{"compound": "a-GaZnO (Ga:Zn = 5:1)", "system": "Ga atom (neighbours O at 1.80, 1.84, 1.85 and 1.88 Å; nearest metal Ga at 3.09 Å; 4.49 Å from the defect) at an O vacancy holding one H (charge 0; as H on metal; the missing O was bonded to 3 Ga; nearest metals Ga at 1.7 Å, Ga at 1.9 Å, Ga at 2.1 Å, Ga at 3.4 Å and Ga at 3.5 Å)", "method": "r²SCAN", "remark": "not checked against measurements; a learned potential made the glass; it may ionize in a larger cell; this method's Ga and In couplings were 30 to 70% too small in two measured radicals; the isotropic part lacks core polarization; this form is never the stable one in HSE06", "isotropic ⁶⁹Ga hyperfine coupling [MHz]": 225, "principal ⁶⁹Ga hyperfine value (smallest in size) [MHz]": 219, "principal ⁶⁹Ga hyperfine value (middle in size) [MHz]": 220, "principal ⁶⁹Ga hyperfine value (largest in size) [MHz]": 235}
{"compound": "amorphous SiO₂ with 4.1 OH groups/nm²", "system": "C atom (in C12H31MoN4; bonded to 3 H and C; one of 6 alike) of reacted Mo(NtBu)2(NMe2)2 (turned into C12H31MoN4 (with H from the slab, on O)), coverage 0.34 per nm²", "method": "r²SCAN on r²SCAN+rVV10 geometries", "remark": "one small patch, and a learned potential made the glass; the surface is metastable, as it has a lower form; other products may be lower", "Bader charge of C (ground state) [e]": 0.01, "Bader charge of C (with the core hole, counting its charge) [e]": -1.10, "adsorbate's gain of Bader electrons with the core hole (which overstates the charge transfer)": 0.07, "range of the initial-state C 1s shifts over the like atoms (highest less lowest) [eV]": 0.35}
{"compound": "fluorinated monoclinic HfO₂(-111) with a surface F density of 18.3 × 10¹⁴ cm⁻²", "system": "surface Hf atom (bonded to 3 O and 3 F, and to N of the adsorbate; 2.2 Å below the adsorbate-free surface's top heavy atom) beside intact adsorbed aniline, coverage 0.76 per nm²", "method": "r²SCAN ΔSCF on r²SCAN+rVV10 geometries", "remark": "its lab check passed, but had no case like this; the surface is metastable, as it has a lower form; a bond of the surface opens; less sure, as electrons probably drifted into a level that the hole pulls down; less sure for a transition metal in a compound", "core-level Hf 4f7/2 binding-energy shift (relative to the substrate's own line) [eV]": 0.61, "final-state (screening) part of the Hf 4f7/2 shift (relative to the substrate's own line) [eV]": 0.06}
{"compound": "reaction Ru(C2H5)Cp(CO)2* → Ru(cyclo[CCHCHCHCH])(C2H5)(CO)2* + H* on Ru(0001) precovered with 1.3 (Cp) per nm²", "system": "1.59 nm² cell", "method": "harmonic transition-state theory on optB88-vdW//rev-vdW-DF2", "remark": "the same calculation in rev-vdW-DF2 missed its lab check on clean surfaces' barriers; may be too fast, as any rise to the separated fragments isn't counted", "log10 of the forward rate constant in s⁻¹ (200 °C)": 9.9, "log10 of the forward rate constant in s⁻¹ (300 °C)": 10.3, "log10 of the forward rate constant in s⁻¹ (400 °C)": 10.5, "log10 of the reaction probability per collision from the gas (300 °C, if the layer doesn't block it)": 0.0}
{"compound": "Σ83 (735)[11-2] symmetric tilt grain boundary in fcc Cu", "method": "r²SCAN", "remark": "this method missed its lab check", "grain boundary energy [J/m²]": 0.988, "excess volume per area [Å]": 0.28}
{"compound": "an isolated pair of neutral O and I atoms", "system": "lowest electronic state found, classical scattering by the repulsive part of the potential, by centre-of-mass energy", "method": "scalar-relativistic Hartree-Fock", "remark": "not checked against measurements", "momentum-transfer cross section (at 100 eV) [Å²]": 3.22, "momentum-transfer cross section (at 300 eV) [Å²]": 1.93, "momentum-transfer cross section (at 1000 eV) [Å²]": 0.927, "momentum-transfer cross section (at 3000 eV) [Å²]": 0.422}
{"compound": "reduced-density amorphous InGaZnO₄ (ρ = 5.24 g cm⁻³)", "system": "Ga atom (bonded to 4 O; 3.99 Å from the defect) at an O vacancy (charge 0; the missing O was bonded to 2 Ga and 1 Zn; nearest metals Zn at 1.4 Å, Ga at 1.7 Å, Ga at 2.8 Å, Ga at 3.6 Å and In at 3.7 Å)", "method": "r²SCAN", "remark": "such values missed their lab check; a learned potential made the glass", "quadrupole coupling C_Q of ⁷¹Ga [MHz]": -12.1, "field-gradient asymmetry η": 0.85}
{"compound": "gas-phase reaction ScCl3(OMe2) → ScCl3 + Me2O", "method": "ωB97M-V//PBE0-D3(BJ)", "remark": "not checked against measurements", "bond dissociation enthalpy at 298 K [kJ/mol]": 144.0, "Gibbs energy of reaction at 298 K and 1 bar [kJ/mol]": 101, "Gibbs energy of reaction at 500 K and 1 bar [kJ/mol]": 70, "Gibbs energy of reaction at 700 K and 1 bar [kJ/mol]": 40}
{"compound": "one Sn atom on defect-free freestanding single-layer 1T-PtS₂", "method": "RPBE on r²SCAN+rVV10 geometries", "remark": "the same calculation in r2SCAN+rVV10 missed its lab check; may not be converged", "binding energy (at its deepest site, against the free atom, positive if bound) [eV]": 1.38, "energy relative to the free atom (at the transition state for passing through) [eV]": 1.54}
{"compound": "β-Si₃N₄(0001) (NH₂: 6.0/nm², NH: 6.0/nm²)", "system": "reaction N-H* + SiH3(NiPr2) → N-SiH2(NiPr2)* + H2 (first ligand exchange), 1.50 nm² cell", "method": "HSE06-D3(BJ)//r²SCAN+rVV10", "remark": "r2SCAN+rVV10 missed its lab check on barriers; a higher saddle may lie on the way", "activation barrier (from the adsorbed state) [eV]": 1.42, "transition-state energy (relative to the separated reactants) [eV]": 0.80, "reverse barrier (from the adsorbed products) [eV]": 1.89, "overall barrier (largest rise from any state to a later one, desorption included) [eV]": 1.42}
{"compound": "wurtzite GaN", "space_group": "P63mc", "system": "Ge on N's site, net spin 0 μB at charge +5 and 1 μB at charge +4, in a metastable form at charge +5", "method": "DD-r²SCAN", "remark": "it has rearranged away from the named sites; the same atoms are lower as another defect; one charge is never the lowest (negative U); an unsure charge correction", "mass-weighted displacement ΔQ between the charge states (+5/+4) [amu^½ Å]": 2.43, "largest displacement of an atom between the charge states (+5/+4) [Å]": 0.17}
{"compound": "the reaction HF* → F* + H* on Al-terminated γ-TiAl(110)", "method": "harmonic transition-state theory on RPBE//rev-vdW-DF2", "log10 of the forward rate constant in s⁻¹ (200 °C)": 9.0, "log10 of the forward rate constant in s⁻¹ (300 °C)": 9.4, "log10 of the forward rate constant in s⁻¹ (400 °C)": 9.7, "log10 of the backward rate constant in s⁻¹ (300 °C, per site at unit coverages)": -1.8, "log10 of the reaction probability per collision from the gas (300 °C)": -3.1}
{"compound": "hydroxylated m-ZrO₂(-111) with 4.5 bridging OH/nm²", "system": "band of the O-H stretch of OH bonded to two Zr (4 modes per cell) at the reacting site before the step O-H* + MoO2Cl2 → O-MoO2Cl* + HCl, 1.3 nm² cell", "method": "rev-vdW-DF2", "remark": "not checked against measurements", "infrared intensity (per cell, field normal to the surface) [km/mol]": 30}
{"compound": "short-circuited Cr/PbTiO₃/Cr heterostructure (tetragonal P4mm film, all layers (001)-oriented)", "system": "17 cation planes thick, ending in TiO2, bcc Cr strained to fit the film, abrupt single-domain model, at the interface that the polarization points away from", "method": "r²SCAN+rVV10", "remark": "not checked against measurements", "areal density of contacts from the film's O to the electrode's Cr [per nm²]": 13.3, "shortest length of contacts from the film's O to the electrode's Cr [Å]": 1.87, "mean length of contacts from the film's O to the electrode's Cr [Å]": 1.87, "areal density of contacts from the film's Ti to the electrode's Cr [per nm²]": 33.2, "shortest length of contacts from the film's Ti to the electrode's Cr [Å]": 2.93, "mean length of contacts from the film's Ti to the electrode's Cr [Å]": 3.05}
{"compound": "gaseous ZnEt2(NHMe2)", "system": "name: (dimethylamine)diethylzinc", "method": "ωB97M-V//ωB97X-D3(BJ)", "remark": "not checked against measurements; the ion is at best metastable", "anion vertical detachment energy (the anion is in loosely held pieces) [eV]": 0.21}
{"compound": "vdW heterojunction of 1L SnS₂ on 1L ZrS₂ with antiparallel AbC-BaC stacking order", "system": "sites lettered from the bottom, anions in capitals, strained to a common lattice", "method": "HSE06-D3(BJ) on r²SCAN+rVV10 geometries", "remark": "not checked against measurements", "electrostatic potential step (vacuum above minus below) [mV]": -29.7}